Calculated properties

According to DFT-PBE, Pb2PF (R-3m) has a formation energy of -0.83 eV per atom.

According to DFT-PBEsol, the Co-Cu compound CoCu (Pmmn) has a formation energy of 0.12 eV per atom.